Simulation summary

r²SCAN gives Ti<sub>2</sub>Co<sub>2</sub>Sn [Cmmm, orthorhombic] a NN Co–Co separation of 2.50 Å, a shortest Co–Sn bond length of 2.51 Å and a shortest Ti–Co bond length of 2.52 Å. r²SCAN gives ScNiAuIn [F-43m] a shortest Ni–In bond length of 2.82 Å, a shortest Sc–Au bond length of 2.82 Å and a shortest Sc–Ni bond length of 2.82 Å. r²SCAN predicts that MgTaN2 [P4/mmm] has a shortest Mg–N bond length of 2.13 Å and a shortest Ta–N bond length of 2.13 Å. r²SCAN predicts that Ba<sub>2</sub>Pt<sub>2</sub>Sn [Immm, orthorhombic] has a shortest Pt–Sn bond length of 2.79 Å and a shortest Ba–Pt bond length of 3.37 Å.